Simulation summary

When HfTa2Nb3N6 (space group P-6m2) is calculated with PET-OMat-S (machine-learned potential), the elastic constant C44 is 161.2 GPa, the Poisson's ratio (Hill average) is 0.279, the longitudinal speed of sound in a polycrystal is 6.935 km/s, the transverse speed of sound in a polycrystal is 3.841 km/s and the elastic Debye temperature is 573.4 K.
We ran rVV10 on SnZnSe2 (space group P63mc) and found that its volume is 28.8 Å³ per atom.
We ran vdW-DF3-opt1 on Sr2PtH4 (space group I4/mmm) (-1% biaxial strain parallel to (001)) and found that its lowest optical phonon at the zone centre (negative if imaginary) is 90.10 cm⁻¹.
We ran r²SCAN+SOC on Hf2Nb2C3N (space group Pmmm) (remark: doubtful: it includes the strain energy of another functional's geometry) and found that its energy of formation is -1.10 eV per atom.
When AgAlSe2 (space group P3m1) (uniaxially strained by +1.5% along [1-100], zero transverse strain) is calculated with r2SCAN meta-GGA, the lowest optical phonon at the zone centre (negative if imaginary) is 38.13 cm⁻¹.
When MoRu3Al2 (space group P4/mmm) (with the lattice vectors of MoRu3Si2) is calculated with SG4, the lowest optical phonon at the zone centre (negative if imaginary) is 134.8 cm⁻¹.
When AgSn2 (space group Fm-3m) is calculated with r2SCAN meta-GGA, the theoretical band gap is 0.00 eV.
We ran r2SCAN meta-GGA on ordered Sr0.5Ca0.5Sb2 (space group P-1) (-1% biaxial strain parallel to (001)) and found that its density of states within about 0.4 eV of the Fermi level is 0.243 states/eV per atom, its energy relative to the unstrained cell is 1.556 meV/atom and its mean in-plane stress, positive in tension is -0.825 GPa.
When ordered AlTe0.75S0.25 (space group Cm) is calculated with r²SCAN+D3(BJ), the hole mass (harmonic mean over directions) is 0.488 m_e, the highest zone-centre vibration of the computed cell is 453.4 cm⁻¹ and the energy of mixing from AlTe and AlS in the P-3m1 structure is 42.84 meV/atom.
We ran SevenNet-l3i5 (machine-learned potential) on Zr3Sn (space group Pm-3m) and found that its lowest optical phonon at the zone centre (negative if imaginary) is 92.53 cm⁻¹.
When CaMnCr4Se8 (space group F-43m) is calculated with HSE06 hybrid DFT, the volume is 23.1 Å³ per atom.
We ran N12-SX on CoSnF6 (space group R-3) and found that its theoretical band gap is 4.73 eV.
We ran r2SCAN meta-GGA on Pb2BiSbSe5 (space group Cm) (remark: without LO-TO splitting) and found that its top optical phonon is 198 cm⁻¹.
When MgRuIrGa (space group F-43m) is calculated with DFT (PBEsol), the resistivity at 300 K is 12.4 μΩ cm.
When PtFe2Pd (space group P4/mmm) is calculated with TPSS, the net moment is 1.66 μB per atom.
When ZrAl (space group P4/mmm) is calculated with HSE06 hybrid DFT, the density of states within about 0.2 eV of the Fermi level is 0.561 states/eV per atom and the mean Fermi velocity is 6.165 10⁵ m/s.